First-principles data

| crystal | space group | theory | conduction-band effective mass [mₑ] |
|---|---|---|---|
| tetragonal BaSrTi2O6 | No. 123 | TASK | 0.67 |